γ-MgH2 (Pbcn) (started as Pbcn) was studied in DFT (PBEsol) (remark: without LO-TO splitting), where its highest phonon wavenumber at q = 0 (without LO–TO splitting) equals 1465 1/cm. Within DFT (PBEsol), SiSnO₄ (Cmmm) (remark: without LO-TO splitting) is found to have a highest phonon wavenumber at q = 0 (without LO–TO splitting) of 826 1/cm. ZrTi3N4 (Pmmm) was studied in r2SCAN meta-GGA, where its E_form equals -1.90 eV per atom. intermetallic LaGd₂In (P4/mmm) was studied in MACE-MPA-0 (machine-learned potential) (remark: not the ground state; without LO-TO splitting), where its highest phonon wavenumber at q = 0 (without LO–TO splitting) equals 106 1/cm.